Simulation summary

With optB86b-vdW, we obtain for AgRh2Zn3 [No. 65] an electronic DOS in a window of about ±0.2 eV centered on the Fermi energy of 0.169 states/eV per atom.